Relaxed structures from a DFT study of the gas-phase oxidative addition Cu(hfac) + HI → CuH(hfac)I; hfac: hexafluoroacetylacetonate

They can include metastable forms and fragments. Learned potentials proposed many of the starting structures.

A free molecule (5 C, 1 Cu, 6 F, 2 H, 1 I and 2 O atoms, triplet), relaxed in ωB97X-D3(BJ):
17
pbc="F F F"
Cu -0.769 -0.748 2.162
H -1.573 -1.998 2.81
I -0.72 -0.349 4.648
O -0.068 0.917 1.481
C 0.287 1.136 0.289
C 0.267 0.259 -0.794
H 0.613 0.602 -1.766
C -0.193 -1.062 -0.65
O -0.623 -1.621 0.385
C -0.205 -1.985 -1.894
F 0.49 -3.103 -1.644
F 0.331 -1.397 -2.976
F -1.467 -2.328 -2.192
C 0.793 2.582 0.075
F -0.188 3.454 0.354
F 1.824 2.834 0.895
F 1.201 2.805 -1.183

The reactants' complex (5 C, 1 Cu, 6 F, 2 H, 1 I and 2 O atoms, singlet), relaxed in ωB97X-D3(BJ):
17
pbc="F F F"
Cu 0.41 -2.154 -0.704
O -0.632 -1.544 0.85
C -0.762 -0.321 1.101
C -0.251 0.788 0.407
H -0.476 1.781 0.789
C 0.535 0.685 -0.753
O 0.916 -0.343 -1.362
C 1.025 1.995 -1.419
F 0.661 3.101 -0.748
F 0.527 2.091 -2.664
F 2.366 1.995 -1.508
C -1.615 -0.058 2.367
F -1.774 1.249 2.638
F -2.837 -0.595 2.219
F -1.038 -0.629 3.437
I 1.037 -4.31 -1.711
H 1.907 -3.729 -2.94
